First-principles data

Crystal & Symmetry & Case & Theory & Result \\
\hline
chromium diboride & #166 & (10$\bar{1}$0) biaxial strain, ε = +1.2% & optB88-vdW & density of states within about 0.2 eV of the Fermi level 0.430 states/eV per atom \\
In$_{2}$Au$_{2}$Ni & #164 & - & LDA & density of states within about 0.2 eV of the Fermi level 0.551 states/eV per atom \\
Cu$_{5}$Lu & #216 & - & HSE06 & density of states within about 0.2 eV of the Fermi level 0.447 states/eV per atom \\
Cu$_{2}$Fe$_{3}$Ir$_{3}$ & #65 & (001) biaxial strain, ε = -1.2% & PBEsol & density of states within about 0.2 eV of the Fermi level 0.932 states/eV per atom; spin polarisation near the Fermi level 6.08 %; largest spin moment on one atom 2.553 μB; energy relative to the unstrained cell 3.887 meV/atom; mean in-plane stress, positive in tension -4.213 GPa \\
ZrTi2MoZn2 & Cmmm & -1.5% uniaxial strain along [001] & PBEsol & density of states within about 0.2 eV of the Fermi level 0.855 states/eV per atom; energy relative to the unstrained cell 1.169 meV/atom; uniaxial stress, positive in tension -1.547 GPa \\
TaMoS$_{4}$ & #187 & - & revTPSS & density of states within about 0.2 eV of the Fermi level 0.398 states/eV per atom \\
SnTiScN & #164 & - & HSE06 & density of states within about 0.2 eV of the Fermi level 0.331 states/eV per atom \\
SnNi$_{5}$ & #65 & (001) biaxial strain, ε = +3% & WC & density of states within about 0.2 eV of the Fermi level 1.457 states/eV per atom \\
Cd$_{4}$PbS$_{3}$Te$_{2}$ & #139 & - & PBEsol & density of states within about 0.2 eV of the Fermi level 0.200 states/eV per atom \\
SnHgSe2 & Cm & - & r²SCAN-L & density of states within about 0.2 eV of the Fermi level 0.228 states/eV per atom; mean Fermi velocity 5.023 10⁵ m/s \\
CoPdNi2Si4 & Pm & +3% biaxial strain in the (001) plane & HSE06 & density of states within about 0.2 eV of the Fermi level 0.167 states/eV per atom \\
ZrHf$_{2}$O & #9 & (001) biaxial strain, ε = +1% & HISS & density of states within about 0.2 eV of the Fermi level 0.203 states/eV per atom; energy relative to the unstrained cell 3.457 meV/atom; mean in-plane stress, positive in tension 3.133 GPa \\
Fe5CoRh2 & I4/mmm & -2.25% biaxial strain in the (001) plane & HSE06 & density of states within about 0.2 eV of the Fermi level 0.186 states/eV per atom; spin polarisation near the Fermi level 6.56 %; largest spin moment on one atom 3.385 μB; energy relative to the unstrained cell 12.96 meV/atom; mean in-plane stress, positive in tension -6.856 GPa \\
Cr3C2 & P4/mbm & +1.5% biaxial strain in the (110) plane & PBEsol & density of states within about 0.2 eV of the Fermi level 0.948 states/eV per atom; energy relative to the unstrained cell 6.174 meV/atom; mean in-plane stress, positive in tension 8.008 GPa \\
Al$_{2}$CdC & #194 & - & rMS-RPBEl & density of states within about 0.2 eV of the Fermi level 0.303 states/eV per atom \\
SnAu$_{3}$Ag & #15 & - & PBEsol & density of states within about 0.2 eV of the Fermi level 0.286 states/eV per atom \\